First-principles data

## SnZr5 (Cmmm)
DFT-r2SCAN results
11 component of the elastic stiffness tensor in Voigt notation: 131 GPa
12 component of the elastic stiffness tensor in Voigt notation: 70.5 GPa
13 component of the elastic stiffness tensor in Voigt notation: 98.8 GPa
22 component of the elastic stiffness tensor in Voigt notation: 136 GPa
23 component of the elastic stiffness tensor in Voigt notation: 74.0 GPa
33 component of the elastic stiffness tensor in Voigt notation: 132 GPa

## Ag2Sc (Cmcm)
DFT-r2SCAN results
real dielectric function ε1(633 nm): -3.9
dielectric loss factor ε″ at 633 nm wavelength: 10

## GaCr3S5 (P1)
DFT-r2SCAN results
effective density of states in the valence band at 300 K: 3.4e+19 cm⁻³
splitting between the top valence band and the next same-spin band: 0.18 eV
absolute VBM↑–VBM↓ separation: 0.15 eV

## AgCaCuSn2 (I-4m2)
DFT-r2SCAN results
unscreened intraband plasma energy: 5.59 eV
minimum unscreened plasma energy over polarizations: 5.08 eV
energy of the lowest plasmon mode: 11.86 eV
solar absorptance of an opaque sample: 45 %
visible light transmission (VLT) through a 10 nm film: 36 %
hyperbolic window width: 0.00 eV

## BCrNi2O5 ludwigite
r²SCAN+U results
a-axis hole effective mass: 2.1 mₑ
hole eff. mass (c direction): 2.3 mₑ
hole eff. mass (b direction): 18 mₑ

## H8Mg3Na2 (C2/m)
DFT-HSE06 results
computed band-gap energy: 4.80 eV

## GeNbRhRu (I-4m2)
DFT-r2SCAN results
abs(CQ) for Ru: 11.2 MHz
highest ν_NQR(Ru): 3.36 MHz
electric field gradient Vzz at Rh: -0.73 ×10²¹ V/m²
electric field gradient asymmetry η at the rhodium nucleus: 0.00
electric field gradient Vzz at Ge: 3.98 ×10²¹ V/m²
electric field gradient asymmetry η at the germanium nucleus: 0.00

## BaMg2Sn2 (P4/nmm)
DFT-r2SCAN results
nearest-neighbour Mg–Sn distance: 2.83 Å
Sn–Sn nearest-neighbor distance: 2.89 Å
nearest-neighbour Ba–Mg distance: 3.72 Å
nearest-neighbour Ba–Sn distance: 3.74 Å

## La3Y5S8 (R-3m)
DFT-r2SCAN results
visible light transmission (VLT) through a 10 nm film: 73 %
hyperbolic window width: 0.00 eV
mean imaginary part of the interband dielectric function from 800 to 2500 nm: 4.9

## Ba2Hg3O14Pd7 (C2/m)
DFT-r2SCAN results
44 component of the elastic stiffness tensor in Voigt notation: 38.6 GPa
55 component of the elastic stiffness tensor in Voigt notation: 47.2 GPa
66 component of the elastic stiffness tensor in Voigt notation: 22.3 GPa
15 component of the elastic stiffness tensor in Voigt notation: -2.3 GPa
25 component of the elastic stiffness tensor in Voigt notation: 5.5 GPa
35 component of the elastic stiffness tensor in Voigt notation: -3.2 GPa

## CDy5Si3 (P6_3/mcm)
DFT-r2SCAN results
real dielectric function ε1(633 nm): 7.0
dielectric loss factor ε″ at 633 nm wavelength: 14

## AsO6Pt2 (P4_2/mnm)
DFT-r2SCAN results
CIE L*: 57
a* value: 20
b*: 8
C*ab: 21